Simulation summary

Formula & Symmetry & Case & Method & Remark & Result \\
\hline
α-aluminum(III) oxide & R-3c & Ge–Zn complex ($\mathrm{Ge_{Al}}$–$\mathrm{Zn_{Al}}$), lowest formation energy configuration for each q & DD-r2SCAN & the pair may not be bound; not checked against measurements & relaxation volume (charge -2, Fermi level at the valence band top) 18.1 Å³; relaxation volume (charge -2, Fermi level at the conduction band bottom) 2.0 Å³; slope of the formation energy with tensile biaxial strain in the (001) plane (charge -2, Fermi level at the valence band top) -781 meV/%; slope of the formation energy with tensile strain under uniaxial stress along [100] (charge -2, Fermi level at the valence band top, minimum over orientations) -314 meV/%; slope of the formation energy with tensile strain under uniaxial stress along [100] (charge -2, Fermi level at the valence band top, maximum over orientations) -254 meV/% \\
ordered Hf$_{0.5}$Zr$_{0.5}$O$_{2}$ & Pc & Sr–vacancy complex ($\mathrm{Sr_{Hf}}$–$\mathrm{V_{O}}$), atomically ordered alloy, global-minimum geometry for each charge state q & DD-r2SCAN & not checked against measurements & relaxation volume (charge 0) 9.1 Å³; slope of the formation energy with tensile biaxial strain in the (001) plane (charge 0) -117 meV/%; slope of the formation energy with tensile strain under uniaxial stress along [100] (charge 0) -61 meV/% \\